Computed values

We ran DFT (PBEsol) on the (001) surface of rutile-type ZrO2 [P42/mnm] (8.1 Å film) and found that its conduction band minimum below the vacuum level is 2.15 eV. When ZrO2 (phase not stated) is measured, the electron affinity is 2.5 eV.